Simulation summary

[rev-vdW-DF2] ReTaSi (No. 157), neutral rhenium-on-silicon antisite defect (6-fold site), cell size N_atoms = 27: density of states within about 0.4 eV of the Fermi level = 0.549 states/eV per atom
[TM] CrLa₃BeS₇ (No. 173), neutral sulfur vacancy (site 3 of 3), cell size N_atoms = 24 (remark: not the ground state): calculated widest gap near the Fermi level = 0.385 eV, calculated gap between filled and empty levels = 0.385 eV
[HSEsol] Ni₃Ta₂ (No. 129), (100)-oriented surface, 7.8 Å slab: calculated band gap = 0.00 eV
[DFT-r2SCAN] LT-PtTiGe, sodium-for-platinum substitution, substitution level 1/8: net spin moment of the cell = 1 μB, largest spin moment on one atom = 0.175 μB
[RS-DDH] chalcopyrite AgGaS2 (I-42d): calculated widest gap near the Fermi level = 2.348 eV, calculated gap between filled and empty levels = 2.348 eV [observed: band gap 2.68 eV (chalcopyrite)]
[DFT-r2SCAN] AlCuPd₂ (No. 139), (100)-oriented surface, 10.0 Å slab: density of states within about 0.2 eV of the Fermi level = 0.355 states/eV per atom
[DFT-HSE06] Cs₂SeS₂ (No. 36): calculated widest gap near the Fermi level = 2.193 eV, calculated gap between filled and empty levels = 2.193 eV
[SevenNet-0 (machine-learned potential)] YAg8Al4 (C2/m), Cu substituting for Ag (12-fold site), 1 in 16: substitution energy = -0.10 eV
[DFT-r2SCAN] V₃S₄ (No. 176), bromine-for-sulfur substitution (4-fold site), 6.25% Br-doped: density of states within about 0.4 eV of the Fermi level = 0.453 states/eV per atom
[DFT-PBEsol] Al₅NbTi₂ (No. 139), indium-for-aluminum substitution (next to 8 Al and 4 Nb), substitution level 1/25: substitution energy = 0.84 eV
[DFT-PBEsol] RhNi3 (Pm-3m): orbital moment of the most magnetic element = 0.045 μB
[DFT-PBEsol] WCo5 (P-62m), Ta substituting for W, 1 in 6: density of states within about 0.4 eV of the Fermi level = 1.186 states/eV per atom, spin polarisation near the Fermi level = -16.54 %, net spin moment of the cell = 22.21 μB, largest spin moment on one atom = 0.885 μB
[DFT-r2SCAN] CdZn₂MgSSeTe₂ (No. 1): energy of formation = -0.83 eV per atom
[DFT-r2SCAN] Ga₆CuSr (No. 123): density of states within about 0.4 eV of the Fermi level = 0.227 states/eV per atom
[rVV10] Ga₄Pt₆Sr (No. 187), lead-for-gallium substitution (9-fold site), substitution level 1/12: density of states within about 0.4 eV of the Fermi level = 0.383 states/eV per atom
[DD-r²SCANH] B₄C₂SeS (No. 82): onset of strong absorption (10 per μm) = 4.914 eV, reflectance at 589 nm = 22.30 %, refractive index at 589 nm = 2.790, extinction coefficient at 589 nm = 0.002, refractive index at 193 nm = 4.294, extinction coefficient at 193 nm = 1.028